{"formula": "the second intermediate in the aqueous cleavage of the Si-N bond of Si(NHSiH3)3-NH2 (a cluster model of silicon nitride) by NH2O⁻", "case": "3 further explicit waters, etchant at 1 mol/L, associative path; at this point: adduct", "xc": "ωB97M-V/SMD//B3LYP-D4", "Si-N Wiberg bond order (bond to the leaving group)": 0.38, "intrinsic atomic orbital charge on the central Si [e]": 1.72, "intrinsic atomic orbital charge on the leaving N [e]": -0.77, "Si-O Wiberg bond order (new bond)": 0.68}
{"formula": "second transition state in the aqueous cleavage of the Si-N bond of Si(OH)3-N(SiH3)2 (a cluster model of silicon nitride) by HO2⁻ (keeping its O-O bond)", "case": "3 further explicit waters, etchant at 1 mol/L, associative path; at this point: H transfer", "xc": "ωB97M-V/SMD//B3LYP-D4", "Si-N Wiberg bond order (bond to the leaving group)": 0.42, "intrinsic atomic orbital charge on the central Si [e]": 1.82, "intrinsic atomic orbital charge on the leaving N [e]": -1.22}
{"formula": "fifth transition state in the aqueous cleavage of the Si-N bond of Si(NH2)3-N(SiH3)2 (a cluster model of silicon nitride) by HF with H3PO4", "case": "3 further explicit waters, etchant at 1 mol/L, its parts already together, associative path; at this point: Si-N breaks", "xc": "ωB97M-V/SMD//B3LYP-D4", "Si-N Wiberg bond order (bond to the leaving group)": 0.10, "intrinsic atomic orbital charge on the central Si [e]": 1.84, "intrinsic atomic orbital charge on the leaving N [e]": -1.17}
{"formula": "first intermediate in the aqueous cleavage of the Si-N bond of Si(NH2)2F-NHSiH3 (a cluster model of silicon nitride) by water", "case": "4 further explicit waters, in pure water, associative path; at this point: adduct", "xc": "ωB97M-V/SMD//B3LYP-D4", "Si-N Wiberg bond order (bond to the leaving group)": 0.75, "intrinsic atomic orbital charge on the central Si [e]": 1.79, "intrinsic atomic orbital charge on the leaving N [e]": -1.18, "Si-O Wiberg bond order (new bond)": 0.37}
{"formula": "transition state 1 of the Si(OH)3-N(CH3)2 + HF2⁻ reaction in water (Si–N scission, cluster model of SiCN)", "case": "3 further explicit waters, etchant at 1 mol/L, associative path; at this point: Si-F forms", "xc": "ωB97M-V/SMD//B3LYP-D4", "Si-N Wiberg bond order (bond to the leaving group)": 0.48, "intrinsic atomic orbital charge on the central Si [e]": 1.88, "intrinsic atomic orbital charge on the leaving N [e]": -0.49, "Si-F Wiberg bond order (forming bond)": 0.16}
{"formula": "fifth intermediate in the aqueous cleavage of the Si-N bond of Si(CH3)(NH2)2-NHSiH3 (a cluster model of SiCN) by HF", "case": "3 further explicit waters, etchant at 1 mol/L, associative path; at this point: adduct", "xc": "ωB97M-V/SMD//B3LYP-D4", "Si-N Wiberg bond order (bond to the leaving group)": 0.45, "intrinsic atomic orbital charge on the central Si [e]": 1.70, "intrinsic atomic orbital charge on the leaving N [e]": -0.95}
{"formula": "second transition state in the aqueous cleavage of the Si-N bond of Si(OH)3-N(SiH3)2 (a cluster model of silicon nitride) by two HF", "case": "3 further explicit waters, etchant at 1 mol/L, its parts already together, associative path; at this point: H transfer", "xc": "ωB97M-V/SMD//B3LYP-D4", "Si-N Wiberg bond order (bond to the leaving group)": 0.72, "intrinsic atomic orbital charge on the central Si [e]": 1.88, "intrinsic atomic orbital charge on the leaving N [e]": -1.34}
{"formula": "the second transition state in the aqueous cleavage of the Si-N bond of Si(NHSiH3)3-NH2 (a cluster model of silicon nitride) by water (helped by F⁻)", "case": "3 further explicit waters, etchant at 1 mol/L, associative path; at this point: Si-N breaks", "xc": "ωB97M-V/SMD//B3LYP-D4", "Si-N Wiberg bond order (bond to the leaving group)": 0.20, "intrinsic atomic orbital charge on the central Si [e]": 1.73, "intrinsic atomic orbital charge on the leaving N [e]": -0.81}
{"formula": "the second intermediate in the aqueous cleavage of the Si-N bond of Si(NH2)2F-NHSiH3 (a cluster model of silicon nitride) by OH⁻", "case": "4 further explicit waters, etchant at 1 mol/L, associative path; at this point: adduct", "xc": "ωB97M-V/SMD//B3LYP-D4", "Si-N Wiberg bond order (bond to the leaving group)": 0.35, "intrinsic atomic orbital charge on the central Si [e]": 1.79, "intrinsic atomic orbital charge on the leaving N [e]": -0.95, "Si-O Wiberg bond order (new bond)": 0.72}
{"formula": "first intermediate in the aqueous cleavage of the Si-N bond of Si(OSiH3)2(OH)-NHSiH3 (a cluster model of silicon oxynitride) by water (helped by H3PO4)", "case": "3 further explicit waters, etchant at 1 mol/L, associative path; at this point: adduct", "xc": "ωB97M-V/SMD//B3LYP-D4", "Si-N Wiberg bond order (bond to the leaving group)": 0.42, "intrinsic atomic orbital charge on the central Si [e]": 1.86, "intrinsic atomic orbital charge on the leaving N [e]": -0.93}
{"formula": "the fourth transition state in the aqueous cleavage of the Si-N bond of Si(NH2)3-NHSi(OH)3 (a cluster model of silicon nitride) by HF with H3O⁺", "case": "3 further explicit waters, etchant at 1 mol/L, its parts already together, associative path; at this point: H transfer", "xc": "ωB97M-V/SMD//B3LYP-D4", "Si-N Wiberg bond order (bond to the leaving group)": 0.69, "intrinsic atomic orbital charge on the central Si [e]": 1.78, "intrinsic atomic orbital charge on the leaving N [e]": -1.22}
{"formula": "third transition state in the aqueous cleavage of the Si-N bond of Si(NH2)2F-NHSiH3 (a cluster model of silicon nitride) by water", "case": "4 further explicit waters, in pure water, associative path; at this point: 2 H transfers", "xc": "ωB97M-V/SMD//B3LYP-D4", "Si-N Wiberg bond order (bond to the leaving group)": 0.78, "intrinsic atomic orbital charge on the central Si [e]": 1.81, "intrinsic atomic orbital charge on the leaving N [e]": -1.18}
{"formula": "first intermediate in silicon nitride etching by aqueous H3PO4, modeled as Si-N cleavage in the Si(NH2)(OH)2-NHSiH3 cluster", "case": "3 further explicit waters, etchant at 1 mol/L, associative path; at this point: adduct", "xc": "ωB97M-V/SMD//B3LYP-D4", "Si-N Wiberg bond order (bond to the leaving group)": 0.76, "intrinsic atomic orbital charge on the central Si [e]": 1.81, "intrinsic atomic orbital charge on the leaving N [e]": -1.19}
{"formula": "seventh transition state in the aqueous cleavage of the Si-N bond of Si(NHSiH3)2F-NHSiH3 (a cluster model of silicon nitride) by water (helped by H3PO4)", "case": "3 further explicit waters, etchant at 1 mol/L, associative path; at this point: H transfer", "xc": "ωB97M-V/SMD//B3LYP-D4", "Si-N Wiberg bond order (bond to the leaving group)": 0.43, "intrinsic atomic orbital charge on the central Si [e]": 1.80, "intrinsic atomic orbital charge on the leaving N [e]": -0.94}
{"formula": "first intermediate in the aqueous cleavage of the Si-N bond of Si(NHSiH3)3-NH2 (a cluster model of silicon nitride) by OH⁻ with N(CH3)4⁺", "case": "3 further explicit waters, etchant at 1 mol/L, its parts already together, associative path; at this point: adduct", "xc": "ωB97M-V/SMD//B3LYP-D4", "Si-N Wiberg bond order (bond to the leaving group)": 0.69, "intrinsic atomic orbital charge on the central Si [e]": 1.68, "intrinsic atomic orbital charge on the leaving N [e]": -0.98, "Si-O Wiberg bond order (new bond)": 0.47}
{"formula": "intermediate in the aqueous cleavage of the Si-N bond of Si(OH)2-NH in the ring Si(OH)2NH(SiH2NH) (a cluster model of silicon nitride) by HF2⁻", "case": "3 further explicit waters, etchant at 1 mol/L, associative path; at this point: adduct", "xc": "ωB97M-V/SMD//B3LYP-D4", "Si-N Wiberg bond order (bond to the leaving group)": 0.27, "intrinsic atomic orbital charge on the central Si [e]": 1.88, "intrinsic atomic orbital charge on the leaving N [e]": -0.99, "Si-F Wiberg bond order (new bond)": 0.54}
{"formula": "the fourth transition state in the aqueous cleavage of the Si-N bond of SiF3-N(SiH3)2 (a cluster model of silicon nitride) by two HF", "case": "3 further explicit waters, etchant at 1 mol/L, its parts already together, associative path; at this point: Si-N breaks and 2 H transfers", "xc": "ωB97M-V/SMD//B3LYP-D4", "Si-N Wiberg bond order (bond to the leaving group)": 0.07, "intrinsic atomic orbital charge on the central Si [e]": 2.04, "intrinsic atomic orbital charge on the leaving N [e]": -1.16}
{"formula": "the third transition state in the aqueous cleavage of the Si-N bond of Si(NHSiH3)F2-NHSiH3 (a cluster model of silicon nitride) by acid hydrolysis with H3O⁺", "case": "3 further explicit waters, etchant at 1 mol/L, associative path; at this point: Si-N breaks", "xc": "ωB97M-V/SMD//B3LYP-D4", "Si-N Wiberg bond order (bond to the leaving group)": 0.07, "intrinsic atomic orbital charge on the central Si [e]": 1.99, "intrinsic atomic orbital charge on the leaving N [e]": -1.02}
{"formula": "second transition state in the aqueous cleavage of the Si-N bond of Si(OH)2-NH in the ring Si(OH)2NH(SiH2NH)3 (a cluster model of silicon nitride) by HF with H3O⁺", "case": "3 further explicit waters, etchant at 1 mol/L, its parts already together, associative path; at this point: Si-N breaks", "xc": "ωB97M-V/SMD//B3LYP-D4", "Si-N Wiberg bond order (bond to the leaving group)": 0.21, "intrinsic atomic orbital charge on the central Si [e]": 1.89, "intrinsic atomic orbital charge on the leaving N [e]": -0.98}
{"formula": "the first intermediate in the aqueous cleavage of the Si-N bond of Si(CH3)2(NH2)-NHSiH3 (a cluster model of SiCN) by HF", "case": "3 further explicit waters, etchant at 1 mol/L, associative path; at this point: adduct", "xc": "ωB97M-V/SMD//B3LYP-D4", "Si-N Wiberg bond order (bond to the leaving group)": 0.75, "intrinsic atomic orbital charge on the central Si [e]": 1.62, "intrinsic atomic orbital charge on the leaving N [e]": -1.15, "Si-F Wiberg bond order (new bond)": 0.43}
{"formula": "the third intermediate in the aqueous cleavage of the Si-N bond of Si(NH2)3-N(SiH3)2 (a cluster model of silicon nitride) by water (helped by H3PO4)", "case": "3 further explicit waters, etchant at 1 mol/L, associative path; at this point: adduct", "xc": "ωB97M-V/SMD//B3LYP-D4", "Si-N Wiberg bond order (bond to the leaving group)": 0.73, "intrinsic atomic orbital charge on the central Si [e]": 1.75, "intrinsic atomic orbital charge on the leaving N [e]": -1.34, "Si-O Wiberg bond order (new bond)": 0.81}
{"formula": "sixth intermediate in the aqueous cleavage of the Si-N bond of Si(NH2)2(OH)-NHSiH3 (a cluster model of silicon nitride) by water (helped by H3PO4)", "case": "3 further explicit waters, etchant at 1 mol/L, associative path; at this point: adduct", "xc": "ωB97M-V/SMD//B3LYP-D4", "Si-N Wiberg bond order (bond to the leaving group)": 0.48, "intrinsic atomic orbital charge on the central Si [e]": 1.81, "intrinsic atomic orbital charge on the leaving N [e]": -0.94}
{"formula": "first transition state in the aqueous cleavage of the Si-N bond of Si(NH2)3-NH2 (a cluster model of silicon nitride) by HF with acetic acid", "case": "3 further explicit waters, etchant at 1 mol/L, its parts already together, associative path; at this point: Si-F forms", "xc": "ωB97M-V/SMD//B3LYP-D4", "Si-N Wiberg bond order (bond to the leaving group)": 0.52, "intrinsic atomic orbital charge on the central Si [e]": 1.75, "intrinsic atomic orbital charge on the leaving N [e]": -0.78, "Si-F Wiberg bond order (forming bond)": 0.19}
{"formula": "the first transition state in the aqueous cleavage of the Si-N bond of Si(OSiH3)2(OH)-NHSiH3 (a cluster model of silicon oxynitride) by HF", "case": "3 further explicit waters, etchant at 1 mol/L, associative path; at this point: Si-F forms and H transfer", "xc": "ωB97M-V/SMD//B3LYP-D4", "Si-N Wiberg bond order (bond to the leaving group)": 0.79, "intrinsic atomic orbital charge on the central Si [e]": 1.85, "intrinsic atomic orbital charge on the leaving N [e]": -1.19, "Si-F Wiberg bond order (forming bond)": 0.22}